formula & symmetry & case & theory & remark & result \\
\hline
ZrO₂(-111) (monoclinic, hydroxylated, bridging OH at 4.5 nm⁻²) & - & C atom (bonded to O and W; one of 6 alike) of intact adsorbed W(CO)6, 0.75 nm⁻² coverage & r2SCAN on r2SCAN+rVV10 geometries & less sure, as electrons probably drifted into a level that the hole pulls down & Bader charge on core-ionised C, counting the hole's positive charge 0.34 e; adsorbate Bader electron gain in the core-hole state (overstates charge transfer) 0.09 \\
amorphous HfO2 with 6.7 OH per nm² & - & C atom (bonded to 2 H and O, and to O of the surface) of intact adsorbed HCHO, coverage 0.84 per nm² & r2SCAN on r2SCAN+rVV10 geometries & one small patch, and a learned potential made the glass; at best metastable, as a reacted form is lower; a bond of the surface opens & C Bader charge (ground state) 1.06 e; Bader charge on core-ionised C, counting the hole's positive charge -0.02 e; adsorbate Bader electron gain in the core-hole state (overstates charge transfer) 0.60 \\
am-Al₂O₃ with a surface OH concentration of 7.2 per nm² & - & C atom (in a molecule with no bond to the surface; bonded to 3 H and Pt; one of 3 alike) of intact adsorbed Pt(MeCp)Me3, 0.90 nm⁻² coverage & r2SCAN on r2SCAN+rVV10 geometries & one small patch, and a learned potential made the glass; the surface is metastable, as it has a lower form & C Bader charge (ground state) -0.06 e; Bader charge on core-ionised C, counting the hole's positive charge -1.04 e; adsorbate Bader electron gain in the core-hole state (overstates charge transfer) 0.05; max–min spread in initial-state C 1s chemical shifts among like atoms 0.20 eV \\
Ir(111), with a quarter layer of O in fcc hollows (2×2) & - & C atom (bonded to 3 H and N; C-N 1.38 Å; one of 3 alike) of intact adsorbed Al(NMe2)3, coverage 0.98 per nm² & r2SCAN on r2SCAN+rVV10 geometries & - & C Bader charge (ground state) 0.43 e; Bader charge on core-ionised C, counting the hole's positive charge -0.69 e; adsorbate Bader electron gain in the core-hole state (overstates charge transfer) 0.67 \\
clean (110) surface of GaAs & - & C atom (bonded to 3 H and Al; C-Al 1.95 Å) of intact adsorbed AlMe2Cl, 0.74 nm⁻² coverage & r2SCAN on r2SCAN+rVV10 geometries & - & C Bader charge (ground state) -0.70 e; Bader charge on core-ionised C, counting the hole's positive charge -1.35 e; adsorbate Bader electron gain in the core-hole state (overstates charge transfer) 0.17 \\
bare (111)-oriented copper surface & - & C atom (in C2H6Al; bonded to 3 H and Al; one of 2 alike) of the adsorbed product of the step AlHMe2 → AlMe2* + H*, 1.14 nm⁻² coverage & r2SCAN on r2SCAN+rVV10 geometries & the product may have lower forms & C Bader charge (ground state) -0.75 e; Bader charge on core-ionised C, counting the hole's positive charge -1.38 e; adsorbate Bader electron gain in the core-hole state (overstates charge transfer) 0.51; max–min spread in initial-state C 1s chemical shifts among like atoms 0.10 eV \\
AlN(10-10) with one OH adsorbed at each top-layer Al site and one H at each top-layer N site & - & C atom (bonded to 3 H and Ga; one of 3 alike) of intact adsorbed GaMe3, 1.08 nm⁻² coverage & r2SCAN on r2SCAN+rVV10 geometries & the surface is metastable, as it has a lower form & C Bader charge (ground state) -0.39 e; Bader charge on core-ionised C, counting the hole's positive charge -1.22 e; adsorbate Bader electron gain in the core-hole state (overstates charge transfer) 0.08; max–min spread in initial-state C 1s chemical shifts among like atoms 0.40 eV \\
clean (10-10) surface of GaN & - & C atom (bonded to O and 2 C) of intact adsorbed acetylacetone (enol), 1.01 nm⁻² coverage & r2SCAN on r2SCAN+rVV10 geometries & at best metastable, as a reacted form is lower & C Bader charge (ground state) 0.79 e \\
bare rutile TiO2(110) & - & C atom (in C2H6N; bonded to 3 H and N; one of 2 alike) of reacted Hf(NMe2)4 (split into C6H18HfN3 (on O and Ti) and C2H6N (on Ti)), coverage 0.87 per nm² & r2SCAN on r2SCAN+rVV10 geometries & other products may be lower & C Bader charge (ground state) 0.33 e; Bader charge on core-ionised C, counting the hole's positive charge -0.73 e; adsorbate Bader electron gain in the core-hole state (overstates charge transfer) 0.25; max–min spread in initial-state C 1s chemical shifts among like atoms 0.08 eV \\
hydroxylated (0001) slab of hexagonal La₂O₃ (OH coverage: 10.0 nm⁻²) & - & C atom (bonded to H and 2 C) of intact adsorbed hexafluoroacetylacetone (enol), 0.83 nm⁻² coverage & r2SCAN on r2SCAN+rVV10 geometries & one of several forms of this termination; the surface is metastable, as it has a lower form; a bond of the surface opens; a little less sure, as it converged slowly & Bader charge on core-ionised C, counting the hole's positive charge -1.20 e; adsorbate Bader electron gain in the core-hole state (overstates charge transfer) 0.17 \\
TiN(111), with a full layer of O in the places of the next N, and H on one O in three & - & C atom (in a molecule with no bond to the surface; bonded to 3 H and O) of intact adsorbed MeOH, coverage 1.08 per nm² & r2SCAN on r2SCAN+rVV10 geometries & an idealized termination & C Bader charge (ground state) 0.60 e \\
tantalum(III) nitride (TaN) & P-62m & C in an interstitial position, ground-state site, C displaces host N from its site, 5-fold Ta coordination, ejected N off the lattice & r2SCAN meta-GGA & - & q_Bader(C) -1.76 e; QTAIM atomic basin volume of C 10.8 Å^3 \\
clean (110) surface of InP & - & C atom (in C6H18N3Sn; bonded to 3 H and N; C-N 1.48 Å; one of 2 alike) of reacted Sn(NMe2)4 (split into C6H18N3Sn (on In) and C2H6N (on P)), 0.68 nm⁻² coverage & r2SCAN on r2SCAN+rVV10 geometries & other products may be lower & C Bader charge (ground state) 0.28 e; Bader charge on core-ionised C, counting the hole's positive charge -0.82 e; adsorbate Bader electron gain in the core-hole state (overstates charge transfer) 0.19 \\
amorphous SiO₂ terminated with 2.1 OSiMe3 and 2.1 OH per nm² & - & C atom (in C5H8O2; bonded to 3 H and C; one of 2 alike) of reacted acetylacetone (enol) (turned into C6H11O2 (with CH3 from the slab, on Si)), 0.69 nm⁻² coverage & r2SCAN on r2SCAN+rVV10 geometries & one small patch, and a learned potential made the glass; the surface is metastable, as it has a lower form; other products may be lower & C Bader charge (ground state) 0.03 e; Bader charge on core-ionised C, counting the hole's positive charge -1.08 e; adsorbate Bader electron gain in the core-hole state (overstates charge transfer) 0.19; max–min spread in initial-state C 1s chemical shifts among like atoms 0.25 eV \\
bare (111)-oriented rhodium surface & - & C atom (in CH3; bonded to 3 H, and to 2 Rh of the surface) of the adsorbed product of the step OMe* → O* + CH3* (earlier: OMe is adsorbed alone), 1.01 nm⁻² coverage & r2SCAN on r2SCAN+rVV10 geometries & the product may have lower forms & C Bader charge (ground state) -0.23 e; Bader charge on core-ionised C, counting the hole's positive charge -1.10 e; adsorbate Bader electron gain in the core-hole state (overstates charge transfer) 0.73 \\
wurtzite ZnO(10-10) hydroxylated to 3.0 terminal and 3.0 bridging OH plus 3.0 adsorbed H₂O per nm² & - & C atom (in C2H6Ga; bonded to 3 H and Ga; one of 2 alike) of the adsorbed product of the step O-H* + GaMe3 → O-GaMe2* + CH4, 0.75 nm⁻² coverage & r2SCAN on r2SCAN+rVV10 geometries & the product may have lower forms & C Bader charge (ground state) -0.43 e; Bader charge on core-ionised C, counting the hole's positive charge -1.19 e; adsorbate Bader electron gain in the core-hole state (overstates charge transfer) 0.13 \\
bare (0001)-oriented ruthenium surface & - & C atom (bonded to H, 2 C and Ni; one of 4 alike) of intact adsorbed NiCp2, 0.99 nm⁻² coverage & r2SCAN on r2SCAN+rVV10 geometries & partly dissociated, with a bond stretched by over 18% & C Bader charge (ground state) -0.06 e; Bader charge on core-ionised C, counting the hole's positive charge -1.22 e; adsorbate Bader electron gain in the core-hole state (overstates charge transfer) 0.88; max–min spread in initial-state C 1s chemical shifts among like atoms 0.21 eV \\
bare β-Si3N4(0001) & - & C atom (bonded to 2 F and C) of intact adsorbed hexafluorobutadiene, coverage 0.67 per nm² & r2SCAN on r2SCAN+rVV10 geometries & the surface is metastable, as it has a lower form; at best metastable, as a reacted form is lower; less sure, as electrons probably drifted into a level that the hole pulls down & Bader charge on core-ionised C, counting the hole's positive charge 0.32 e; adsorbate Bader electron gain in the core-hole state (overstates charge transfer) 0.32 \\
β-Ga₂O₃ (010) surface without adsorbates & - & C atom (in C4H10Al; bonded to 3 H and C; 2.2 Å above the adsorbate-free surface's top heavy atom) of reacted AlEt3 (split into C4H10Al (on Ga and O) and C2H5 (on Ga)), 0.73 nm⁻² coverage & r2SCAN on r2SCAN+rVV10 geometries & the surface is metastable, as it has a lower form; other products may be lower & C Bader charge (ground state) -0.04 e; Bader charge on core-ionised C, counting the hole's positive charge -1.11 e; adsorbate Bader electron gain in the core-hole state (overstates charge transfer) 0.18 \\
4H-SiC & P63mc & Ga on Si's site next to S on C's site, 4H polytype, charge +1, on the Si site with 4 C at 1.89 to 1.90 Å and the C site with 4 Si at 1.89 Å & r2SCAN meta-GGA & - & C Bader charge averaged over 3 atoms located 4.1 Å from the center of the defect -2.77 e \\
bare Si0.5Ge0.5(100), with buckled dimers (p(2×2)) & - & C atom (in CH3; bonded to 3 H, and to Si of the surface) of reacted GaMe3 (split into C2H6Ga (on Ge) and CH3 (on Si)), coverage 0.82 per nm² & r2SCAN on r2SCAN+rVV10 geometries & one random arrangement of the alloy; other products may be lower & C Bader charge (ground state) -0.73 e; Bader charge on core-ionised C, counting the hole's positive charge -1.36 e; adsorbate Bader electron gain in the core-hole state (overstates charge transfer) 0.23 \\
bare (111)-oriented aluminum surface & - & C atom (in C4O4W; bonded to O and W; one of 4 alike) of the adsorbed product of the step W(CO)5* → W(CO)4* + CO* (earlier: W(CO)6 dissociates at its bond to CO), 0.91 nm⁻² coverage & r2SCAN on r2SCAN+rVV10 geometries & the product may have lower forms & C Bader charge (ground state) 0.80 e; Bader charge on core-ionised C, counting the hole's positive charge 0.14 e; adsorbate Bader electron gain in the core-hole state (overstates charge transfer) 1.00; max–min spread in initial-state C 1s chemical shifts among like atoms 0.23 eV \\
Cl-terminated Si(100)-(2×1) (one Cl per dimer atom) & - & C atom (in C4H11N; bonded to 3 H and C; one of 3 alike) of reacted tBuNH2 (bonded to the surface, from which Cl came loose), 0.85 nm⁻² coverage & r2SCAN on r2SCAN+rVV10 geometries & other products may be lower & C Bader charge (ground state) 0.08 e; Bader charge on core-ionised C, counting the hole's positive charge -1.14 e; adsorbate Bader electron gain in the core-hole state (overstates charge transfer) 0.13; max–min spread in initial-state C 1s chemical shifts among like atoms 0.25 eV \\
bare TiSi₂ (001) substrate (C54 phase) & - & C atom (bonded to H and 2 C, and to Ti of the surface) of intact adsorbed RuCp2, 0.64 nm⁻² coverage & r2SCAN on r2SCAN+rVV10 geometries & the thin slab distorts; the surface is metastable, as it has a lower form; partly dissociated, with a bond stretched by over 18%; a bond of the surface opens & C Bader charge (ground state) -0.31 e; Bader charge on core-ionised C, counting the hole's positive charge -1.32 e; adsorbate Bader electron gain in the core-hole state (overstates charge transfer) 0.65 \\
bare Pt(111) & - & C atom (in C6H18HfN3; bonded to 3 H and N; one of 6 alike) of the adsorbed product of the step Hf(NMe2)4 → Hf(NMe2)3* + NMe2*, coverage 0.94 per nm² & r2SCAN on r2SCAN+rVV10 geometries & the program warned about the relaxation's electronic state; the product may have lower forms & C Bader charge (ground state) 0.41 e; max–min spread in initial-state C 1s chemical shifts among like atoms 0.59 eV \\
clean (111) surface of Cu₂O & - & C atom (in C2H5; bonded to 2 H and C, and to O of the surface) of reacted AlEt3 (split into C4H10Al (on Cu and O) and C2H5O (with O from the slab, with no bond to the surface)), 0.81 nm⁻² coverage & r2SCAN on r2SCAN+rVV10 geometries & another termination may be more stable; the surface is metastable, as it has a lower form; other products may be lower & C Bader charge (ground state) 0.50 e \\
Os & P63/mmc & C migration by the interstitial mechanism, at the highest saddle for diffusion along [001], C next to 3 Os & r2SCAN meta-GGA & - & q_Bader(C) -0.64 e; QTAIM atomic basin volume of C 6.8 Å^3 \\
bixbyite In2O3 & Ia-3 & C on O's site next to Mo on In's site, charge +1, on the In site with 6 O at 2.13 to 2.23 Å, atom: C with 1 Mo at 1.78 Å and 3 In at 2.30 to 2.42 Å, part of the defect & r2SCAN meta-GGA & - & net Bader charge on C in the ground state -1.16 e \\
bare (110)-oriented tantalum surface & - & C atom (bonded to 3 H and Si; one of 3 alike) of intact adsorbed SiMe3Cl, 0.81 nm⁻² coverage & r2SCAN on r2SCAN+rVV10 geometries & at best metastable, as a reacted form is lower & C Bader charge (ground state) -0.82 e; max–min spread in initial-state C 1s chemical shifts among like atoms 0.19 eV \\
diamond-cubic Ge & Fd-3m & C on Ge's site next to Ga on Ge's site, at the measured lattice, charge -1, atom: C with 3 Ge at 2.07 to 2.08 Å and 1 Ga at 2.09 Å, part of the defect & r2SCAN meta-GGA & - & net Bader charge on C in the ground state -1.22 e \\
bare Mo(110) & - & C atom (bonded to 3 H and Al) of intact adsorbed AlHMe2, coverage 0.89 per nm² & r2SCAN on r2SCAN+rVV10 geometries & partly dissociated, with a bond stretched by over 18%; at best metastable, as a reacted form is lower & C Bader charge (ground state) -0.74 e; Bader charge on core-ionised C, counting the hole's positive charge -1.36 e; adsorbate Bader electron gain in the core-hole state (overstates charge transfer) 0.62 \\
bare (0001)-oriented cobalt surface & - & C atom (in CH3Al; bonded to 3 H and Al) of reacted AlHMe2 (split into CH3Al (on Co), H (on Co) and CH3 (on Co)), 1.19 nm⁻² coverage & r2SCAN on r2SCAN+rVV10 geometries & other products may be lower & C Bader charge (ground state) -0.80 e \\